First-principles data

We ran r²SCAN+rVV10 on RbAg2U2S6 in P-1 and found that its energy above the hull (EAH) is 86 meV/atom, its cohesion energy is 4.62 eV atom⁻¹, its D<sub>calc</sub> is 5.75 g/cm^3 and its formation energy with SOC is -1.207 eV atom⁻¹.

We ran DFT (r2SCAN) on TlRu<sub>2</sub>O<sub>8</sub> in C2/m, monoclinic and found that its O 2p orbital occupancy per atom is 4.5 and its DOS-weighted average of E − E<sub>F</sub> over occupied O 2p states is -4.41 eV.

When CaAs<sub>2</sub>O<sub>6</sub> in P-31m, trigonal is calculated with DFT (r2SCAN), the average Bader volume of Ca is 12.2 Å3, the average Bader volume of As is 5.8 Å3 and the average Bader volume of O is 13.3 Å3.

When Ba4SrAu in P21/m is calculated with DFT (r2SCAN), the ΔH<sub>f</sub> is -0.3 eV atom⁻¹.

When Rb3CeSc3Se8 in R-3m is calculated with hybrid DFT (HSE06), the computed electronic band gap is 1.9 eV.

We ran DFT (r2SCAN) on SrCmIO<sub>6</sub> in P-31c, trigonal and found that its ΔH<sub>f</sub> is -2.0 eV atom⁻¹.

We ran DFT (r2SCAN) on Zr5Sn3O in P63/mcm and found that its average Bader volume of Zr is 16.1 Å3, its average Bader volume of Sn is 28.4 Å3 and its average Bader volume of O is 11.9 Å3.

We ran DFT (r2SCAN) on Y4C2TeSe in P-6m2 and found that its K<sub>0</sub> is 97 GPa.